First-principles data

r2SCAN+rVV10 on a learned potential's paths gives Ba_i migration in BaTe2 (I4/mcm, no. 140) (ion charge: 2, path: the easiest that leads in all three directions) a 3D migration barrier of 1.01 eV.
r2SCAN on a learned potential's paths predicts that S migration by the vacancy mechanism in Ba2CrNbS6 (C2/m) (charge: -2, path: the easiest that leads in all three directions) has a 3D migration barrier of 0.89 eV.
r2SCAN on a learned potential's paths gives migration of the aluminum vacancy in Al2Ge2O7 (C2/c, no. 15) (ion charge: 3, path: the easiest that leads in all three directions) a 3D migration barrier of 1.94 eV.
r2SCAN+rVV10 on a learned potential's paths gives migration of the bismuth vacancy in Bi2OSe2 (P4/nmm, no. 129) (ion charge: 3, path: the easiest that leads in all three directions) a 3D migration barrier of 4.68 eV.
r2SCAN on a learned potential's paths gives migration of the boron vacancy in RuNb2B2 (P4/mnc, no. 128) (path: the easiest that leads in all three directions) a 3D migration barrier of 4.58 eV.
r2SCAN on a learned potential's paths gives Y migration by the vacancy mechanism in YAlO3 (Pnma) (charge: 3, path: the easiest that leads in all three directions) a 3D migration barrier of 4.15 eV.
r2SCAN+rVV10 on a learned potential's paths predicts that Se migration by the interstitial mechanism in rock-salt CaSe (Fm-3m) (path: the easiest that leads in all three directions) has a 3D migration barrier of 0.38 eV.
r2SCAN on a learned potential's paths predicts that migration of the tungsten vacancy in ε-W2C (path: the easiest that leads in all three directions) has a 3D migration barrier of 3.18 eV.
r2SCAN on a learned potential's paths gives Sr_i migration in cubic TiSrO3 (Pm-3m, no. 221) (ion charge: 2, path: the easiest that leads in all three directions) a 3D migration barrier of 1.75 eV.
r2SCAN on a learned potential's paths gives O migration by the vacancy mechanism in wurtzite ZnO (P63mc) (charge: -2, path: the easiest that leads in all three directions) a 3D migration barrier of 1.47 eV.
r2SCAN+rVV10 on a learned potential's paths gives Ni migration by the vacancy mechanism in Ni2SbTe2 (P63/mmc) (path: the easiest that leads in all three directions) a 3D migration barrier of 1.87 eV.
r2SCAN on a learned potential's paths gives migration of the oxygen vacancy in SnIn2ZnO6 (R3, no. 146) (ion charge: -2, path: the easiest that leads in all three directions) a 3D migration barrier of 1.05 eV.